First-principles data

compound & space group & case & experiment & functional & remark & result \\
\hline
Ni21Pb2P6 & Fm-3m & no spin & - & r2SCAN & - & theoretical band gap 0.00 eV \\
VCr2C2(001) surface & Cmcm, orthorhombic & - & - & r2SCAN & - & surface energy 2.38 J/m2 \\
antiperovskite Mn3ZnN & Pm-3m, cubic & - & - & r2SCAN & the magnetic order is undecided & magnetisation 0.00 T; size of the spin polarisation at Fermi level 0.00 %; lead of parallel spins over the best other order -1 meV per magnetic atom \\
K2Zn3Te4(001) surface & Ibam, orthorhombic & - & - & r2SCAN+rVV10 & - & ionization potential 3.07 eV \\
BaInBi & Pnma, orthorhombic & neutral Vac_{In} center, in the indium-rich limit & - & r2SCAN+rVV10 & - & formation energy 0.93 eV \\
Hf6Zn7(0001) surface & R-3m, rhombohedral & - & - & RPBE & - & adsorption energy of H by RPBE -0.70 eV \\
Ti6Sn2N & P-3m1 & - & - & r2SCAN & - & elongation of the equilibrium shape 1.18; flatness of the equilibrium shape 1; share of the equilibrium shape on its main form of face 42 %; mean surface energy of the equilibrium shape 1.584 J/m²; formation energy of a 5 nm particle -0.560 eV per atom; sphericity of the equilibrium shape 0.93 \\
HfZr2N2 & Immm, orthorhombic & - & - & r2SCAN & - & shear modulus 104 GPa; Young's modulus 267 GPa \\
Ag3SbTe3 & R-3, rhombohedral & - & - & r2SCAN+rVV10 & - & magnetic moment 0.00 μB/atom \\
TiTa4Nb4 & I4/mmm, tetragonal & - & - & r2SCAN+rVV10 & - & formation energy 0.02 eV/atom \\
Ti4NbIn3 & P4/mmm & (201) surface & - & r2SCAN & - & surface energy 1.67 J/m2 \\
Ag2GaBS4 & I-4, tetragonal & neutral Vac_{Ag} center & - & r2SCAN+rVV10 & - & change of the net moment by a vacancy 0.00 μB \\
NaB3 & P4/mbm & Rh on Na's site & - & r2SCAN, against HSE06's band edges & - & defect's donor level, below the conduction-band bottom 1.44 eV; defect's acceptor level, above the valence-band top 1.30 eV; defect's deepest level, from the nearer band edge 0.25 eV \\
CuCrZrS4 & Imma & - & - & r2SCAN & - & magnetic moment 0.00 μB/atom \\
Ni3Sn(001) surface & Pmmn, orthorhombic & - & - & RPBE & - & adsorption energy of O by RPBE 0.69 eV; adsorption energy of OH by RPBE 0.48 eV; adsorption energy of O less that of OH by RPBE 0.20 eV \\
HgCd3Se4 & P-43m & - & - & derived from HSE06, and from the study of doping limits (r2SCAN+rVV10, against HSE06's band edges) & - & span between the two doping limits 1.73 eV \\
Ca2Pd5Au12(10-11) surface & R-3m, rhombohedral & - & - & r2SCAN & on (10−11), next to Pd & barrier to splitting adsorbed H2 in r2SCAN 0.32 eV; transition-state energy for splitting H2 in r2SCAN -0.12 eV \\
4H-SiC & P63mc & (21-30) surface & SiC (hexagonal, P63mc): mean surface energy = 3 J/m² & r2SCAN+rVV10 & - & surface energy 3.37 J/m2 \\
PtGaSn & F-43m & - & - & r2SCAN+rVV10 & - & formation energy -0.54 eV/atom \\
NaZn4As3(10-14) surface & R-3m, rhombohedral & - & - & the study of adsorption in HSE06 (starting from r2SCAN's structures) & at this coverage & adsorption energy of H by HSE06 0.949 eV; adsorption energy of H less that of CO by HSE06 1.10 eV \\
HgCd2Te2Se & I-4m2 & neutral Cd vacancy, Cd-rich & - & r2SCAN+rVV10 & - & formation energy 2.46 eV \\
PdRh2Se4 & Fd-3m, cubic & - & - & r2SCAN & - & density 7.43 g/cm³; energy above competing phases 3 meV/atom; cohesive energy 4.05 eV/atom; states at Fermi level 0.46 per eV per atom \\
Al2Ge2O7 & C2/c, monoclinic & - & - & HSE06 & - & theoretical least direct gap 5.61 eV; density 4.07 g/cm³; energy above competing phases 12 meV/atom \\
Bi2GeTe4 & R-3m, rhombohedral & neutral Vac_{Te} center & - & r2SCAN+rVV10 & - & change of the net moment by a vacancy 0.00 μB \\
Pb4(CO3)Br6·H2O & P21/m, monoclinic & gap: HSE06, wavelength: 589, thickness: 500 & - & an independent-particle absorption spectrum with spin-orbit coupling (r2SCAN, with HSE06's shift) & - & theoretical height of the onset of absorption above the band gap with spin-orbit coupling 0.04 eV; refractive index at 589 nm with spin-orbit coupling 2.45; birefringence at 589 nm with spin-orbit coupling 0.091 \\
Li10SiP2S12 & P1, triclinic & - & - & r2SCAN & - & depth of the self-trapped hole's level 1.69 eV; hole self-trapping energy 0.62 eV \\
CdAsP & Pna21, orthorhombic & - & - & derived from a search for surface states (r2SCAN) & - & share of the crystal's semilocal gap that the face keeps 100 % \\
Ba7SnAs16S32 & P1, triclinic & - & - & HSEsol & - & formation energy -0.73 eV/atom \\
Pd4Au3 & Immm & - & - & r2SCAN & +3.60 eV on another face & adsorption energy of OOH by r2SCAN 3.85 eV \\
Pt4Cd3In & I4/mmm, tetragonal & - & - & r2SCAN+rVV10 & - & formation energy -0.45 eV/atom \\
Ni2As & P-62m, hexagonal & - & - & r2SCAN & - & mean surface energy of the equilibrium shape 0.943 J/m²; share of the equilibrium shape on its main form of face 35 %; flatness of the equilibrium shape 1.24; elongation of the equilibrium shape 1; sphericity of the equilibrium shape 0.95; formation energy of a 5 nm particle -0.121 eV per atom \\
HgZn7(O2)8 & R-3, rhombohedral & - & - & r2SCANh & - & theoretical band gap 3.24 eV \\